Computed values

AuAg6In2 in C2/m, #12, neutral Ag on the In site (Ag_In), 36-atom supercell, elemental reference states / SevenNet-l3i5 (machine-learned potential) / energy of formation 0.30 eV
CrWTiHf2N5 in Imm2, #44 / SevenNet-0 (machine-learned potential) / enthalpy of formation -1.12 eV atom⁻¹
ZrTeSe4 in C2/m, sheet, 1 layer / rev-vdW-DF2 / ionisation energy 5.78 eV
BaCa2MgSi2O8 in P-3, #147, Si-site Sb (Sb_Si), substituted fraction x = 1/6 / r²SCAN+rVV10 (remark: doubtful: it includes the strain energy of another functional's geometry) / ΔE_sub 7.19 eV